{"formula": "fluorinated monoclinic ZrO2(-111), with 18.0 F per nm²", "case": "etch step *ZrF4 + *O + HF(g) + HF(g) → *ZrF4-F + *O-H + HF(g) (HF splitting its H-F bond over ZrF4 and O, with a second HF as the proton's relay), at a site with one Zr that starts bonded to O at 1.97, O at 1.99, O at 2.24, F at 2.02, F at 2.07, F at 2.16 and F at 2.36 Å, 1.33 nm² cell", "xc": "r²SCAN+rVV10", "remark": "the surface is metastable, as it has a lower form", "length of the new Zr-F bond in the product [Å]": 1.96, "length of the new O-H bond in the product [Å]": 1.00}